DFT results

Calculations on gaseous MoCp(NO)⁺ (doublet, cation of: (cyclopentadienyl)(nitrosyl)molybdenum) with ωB97X-D3(BJ) yield a Hirshfeld atomic charge of Mo of 0.75 e, a Hirshfeld partial charge on the cyclopentadienyl (Cp) ligand of 0.32 e, a Hirshfeld charge on the nitrosyl ligand of -0.07 e, a Hirshfeld spin population ρ_spin(Mo) of 1.58, a Hirshfeld spin density on the cyclopentadienyl ligand of 0.12 and a Hirshfeld spin population on the nitrosyl ligand of -0.70.
With ωB97X-D3(BJ), we obtain for gaseous Mo(iPr)F5⁺ (doublet, in loosely held pieces, cation of: pentafluoro(isopropyl)molybdenum) (remark: DFT may falsely share the charge between the ion's pieces) a Hirshfeld atomic charge of Mo of 1.17 e, a min. signed Hirshfeld charge on one F atom of -0.15 e, a maximum Hirshfeld atomic charge q_max(F) of -0.09 e, a Hirshfeld spin population ρ_spin(Mo) of 0.79, a lowest Hirshfeld spin population (Nα − Nβ) on one F atom of 0.01 and a max. Hirshfeld spin on any one F atom of 0.07.
Calculations on gaseous Mo(PhEt)(CO)3⁺ (doublet, cation of: tricarbonyl(ethylbenzene)molybdenum) with ωB97X-D3(BJ) yield a Hirshfeld atomic charge of Mo of 0.36 e, a Hirshfeld charge on the ethylbenzene ligand of 0.54 e, a minimum Hirshfeld fragment charge of one carbonyl ligand of 0.03 e, a maximum Hirshfeld partial charge among the CO ligands of 0.04 e, a Hirshfeld spin population ρ_spin(Mo) of 0.64 and a Hirshfeld spin population on the ethylbenzene ligand of 0.12.
With ωB97X-D3(BJ), we obtain for gaseous Mo(O)EtCl (name: chloro(ethyl)oxomolybdenum) (remark: a ground state's spin is unsure) a Hirshfeld atomic charge of Mo of 0.58 e, a Hirshfeld atomic charge of O of -0.32 e, a Hirshfeld fragment charge of C2H5 of -0.03 e and a Hirshfeld atomic charge of Cl of -0.24 e.
Calculations on gaseous MoH2⁺ (sextet, rearranged, cation of: molybdenum dihydride) with ωB97X-D3(BJ) yield a Hirshfeld atomic charge of Mo of 0.84 e, a Hirshfeld partial charge on each hydrogen atom of 0.08 e, a Hirshfeld spin population ρ_spin(Mo) of 4.89 and a spin population (Hirshfeld) of each hydrogen atom of 0.06.
With ωB97X-D3(BJ), we obtain for gaseous Mo(NtBu)2(NMe2)⁺ (singlet, cation of: bis(tert-butylimido)(dimethylamido)molybdenum) a Hirshfeld atomic charge of Mo of 0.93 e, a Hirshfeld charge on each tert-butylimido ligand of -0.02 e and a sum of Hirshfeld atomic charges in the dimethylamido ligand of 0.10 e.
Calculations on gaseous MoEtCl3⁺ (doublet, rearranged, cation of: trichloro(ethyl)molybdenum) with ωB97X-D3(BJ) yield a Hirshfeld atomic charge of Mo of 0.76 e, a min. signed Hirshfeld charge on one Cl atom of -0.01 e, a maximum Hirshfeld atomic charge q_max(Cl) of 0.02 e, a Hirshfeld spin population ρ_spin(Mo) of 0.77, a lowest Hirshfeld spin population (Nα − Nβ) on one Cl atom of 0.05 and a max. Hirshfeld spin on any one Cl atom of 0.08.
Calculations on gaseous Mo(SiH3)F5⁻ (doublet, anion of: pentafluoro(silyl)molybdenum) with ωB97X-D3(BJ) yield a Hirshfeld atomic charge of Mo of 0.74 e, a net charge on the silyl ligand from Hirshfeld analysis of -0.22 e, a min. signed Hirshfeld charge on one F atom of -0.33 e, a maximum Hirshfeld atomic charge q_max(F) of -0.26 e, a Hirshfeld spin population ρ_spin(Mo) of 0.83 and an integrated Hirshfeld spin density on the silyl group of 0.00.
Calculations on gaseous Mo(O)H2 (name: dihydridooxomolybdenum) with ωB97X-D3(BJ) yield a Hirshfeld atomic charge of Mo of 0.66 e, a Hirshfeld atomic charge of O of -0.32 e, a Hirshfeld partial charge on each hydrogen atom of -0.17 e, a Hirshfeld spin population ρ_spin(Mo) of 2.02, a Hirshfeld spin population ρ_spin(O) of -0.05 and a spin population (Hirshfeld) of each hydrogen atom of 0.01.
Calculations on gaseous MoMe5⁺ (triplet, rearranged, cation of: pentamethylmolybdenum) with ωB97X-D3(BJ) yield a Hirshfeld atomic charge of Mo of 0.77 e and a Hirshfeld spin population ρ_spin(Mo) of 1.73.
Calculations on gaseous MoMe3 (name: trimethylmolybdenum) with ωB97X-D3(BJ) yield a Hirshfeld atomic charge of Mo of 0.56 e, a net Hirshfeld charge of each methyl (CH3) ligand of -0.19 e, a Hirshfeld spin population ρ_spin(Mo) of 2.79 and a Hirshfeld spin population per CH3 ligand of 0.07.
With ωB97X-D3(BJ), we obtain for gaseous MoOBr4 (name: tetrabromooxomolybdenum) a Hirshfeld atomic charge of Mo of 0.72 e, a Hirshfeld atomic charge of O of -0.21 e and a Hirshfeld partial charge on each bromine atom of -0.13 e.
With ωB97X-D3(BJ), we obtain for gaseous MoO2(OEt) (name: ethoxodioxomolybdenum) a Hirshfeld atomic charge of Mo of 0.88 e, a net Hirshfeld charge on each monatomic O ligand of the central Mo of -0.38 e, a net Hirshfeld charge on the ethoxide ligand of -0.12 e, a Hirshfeld spin population ρ_spin(Mo) of 0.94, a spin population (Hirshfeld) of each terminal oxygen attached to the central molybdenum of 0.02 and a Hirshfeld spin on the OEt group of 0.01.
Calculations on gaseous MoBr(CO)⁻ (quintet, anion of: bromo(carbonyl)molybdenum) with ωB97X-D3(BJ) yield a Hirshfeld atomic charge of Mo of -0.01 e, a Hirshfeld atomic charge of Br of -0.50 e, a carbonyl ligand Hirshfeld charge q(CO) of -0.49 e, a Hirshfeld spin population ρ_spin(Mo) of 3.83, a Hirshfeld spin population ρ_spin(Br) of 0.09 and a Hirshfeld ρs(CO ligand) of 0.08.
With ωB97X-D3(BJ), we obtain for gaseous Mo(allyl)(CO)2 (name: (allyl)dicarbonylmolybdenum) (remark: a ground state's spin is unsure) a Hirshfeld atomic charge of Mo of 0.44 e, a Hirshfeld fragment charge q(allyl) of -0.13 e, a minimum Hirshfeld fragment charge of one carbonyl ligand of -0.21 e, a maximum Hirshfeld partial charge among the CO ligands of -0.10 e, a Hirshfeld spin population ρ_spin(Mo) of 0.67 and a Hirshfeld spin population on the allyl ligand of 0.10.
With ωB97X-D3(BJ), we obtain for gaseous MoF2Cl⁻ (quintet, anion of: chlorodifluoromolybdenum) a Hirshfeld atomic charge of Mo of 0.30 e, a Hirshfeld partial charge on each fluorine atom of -0.42 e, a Hirshfeld atomic charge of Cl of -0.46 e, a Hirshfeld spin population ρ_spin(Mo) of 3.64, a spin population (Hirshfeld) of each fluorine atom of 0.12 and a Hirshfeld spin population ρ_spin(Cl) of 0.12.
Calculations on gaseous Mo(allyl) (name: (allyl)molybdenum) with ωB97X-D3(BJ) yield a Hirshfeld atomic charge of Mo of 0.42 e, a Hirshfeld fragment charge q(allyl) of -0.42 e, a Hirshfeld spin population ρ_spin(Mo) of 2.94 and a Hirshfeld spin population on the allyl ligand of 0.07.
With ωB97X-D3(BJ), we obtain for gaseous Mo(EtCp)2⁺ (quartet, cation of: bis(ethylcyclopentadienyl)molybdenum) a Hirshfeld atomic charge of Mo of 0.59 e, a Hirshfeld charge on each ethylcyclopentadienyl ligand of 0.21 e, a Hirshfeld spin population ρ_spin(Mo) of 2.57 and a Hirshfeld spin population on each ethylcyclopentadienyl ligand of 0.21.
With ωB97X-D3(BJ), we obtain for gaseous MoCp(OMe)⁻ (doublet, anion of: (cyclopentadienyl)(methoxo)molybdenum) a Hirshfeld atomic charge of Mo of 0.08 e, a Hirshfeld partial charge on the cyclopentadienyl (Cp) ligand of -0.69 e, a Hirshfeld charge on the methoxy ligand of -0.38 e, a Hirshfeld spin population ρ_spin(Mo) of 0.88, a Hirshfeld spin density on the cyclopentadienyl ligand of 0.13 and a Hirshfeld ρ_spin(OCH₃) of -0.01.
With ωB97X-D3(BJ), we obtain for gaseous MoOFCl⁺ (doublet, cation of: chlorofluorooxomolybdenum) a Hirshfeld atomic charge of Mo of 1.20 e, a Hirshfeld atomic charge of O of -0.14 e, a Hirshfeld atomic charge of F of -0.13 e, a Hirshfeld atomic charge of Cl of 0.07 e, a Hirshfeld spin population ρ_spin(Mo) of 0.93 and a Hirshfeld spin population ρ_spin(O) of -0.02.
With ωB97X-D3(BJ), we obtain for gaseous Mo(MeCp)(CO)2(NO)⁺ (doublet, cation of: dicarbonyl(methylcyclopentadienyl)(nitrosyl)molybdenum) a Hirshfeld atomic charge of Mo of 0.48 e, a Hirshfeld charge on the MeCp ligand of 0.28 e, a net charge on each carbonyl ligand from Hirshfeld population analysis of 0.13 e, a Hirshfeld charge on the nitrosyl ligand of -0.03 e, a Hirshfeld spin population ρ_spin(Mo) of 0.86 and a spin population on the MeCp fragment from Hirshfeld analysis of 0.09.
With ωB97X-D3(BJ), we obtain for gaseous MoI2⁻ (sextet, anion of: molybdenum diiodide) a Hirshfeld atomic charge of Mo of -0.01 e, a Hirshfeld partial charge on each iodine atom of -0.49 e, a Hirshfeld spin population ρ_spin(Mo) of 4.66 and a spin population (Hirshfeld) of each iodine atom of 0.17.
Calculations on gaseous MoClBr4⁻ (triplet, anion of: tetrabromochloromolybdenum) with ωB97X-D3(BJ) yield a Hirshfeld atomic charge of Mo of 0.43 e, a Hirshfeld atomic charge of Cl of -0.23 e, a min. signed Hirshfeld charge on one Br atom of -0.38 e, a maximum Hirshfeld atomic charge q_max(Br) of -0.22 e, a Hirshfeld spin population ρ_spin(Mo) of 1.66 and a Hirshfeld spin population ρ_spin(Cl) of 0.05.
Calculations on gaseous Mo(NtBu)H2⁺ (doublet, cation of: (tert-butylimido)dihydridomolybdenum) with ωB97X-D3(BJ) yield a Hirshfeld atomic charge of Mo of 0.92 e, a Hirshfeld charge on the NtBu ligand of 0.21 e, a net Hirshfeld charge on each monatomic H ligand of the central Mo of -0.06 e, a Hirshfeld spin population ρ_spin(Mo) of 1.08, a net spin on the NC(CH₃)₃ ligand by Hirshfeld partitioning of -0.11 and a spin population (Hirshfeld) of each terminal hydrogen attached to the central molybdenum of 0.01.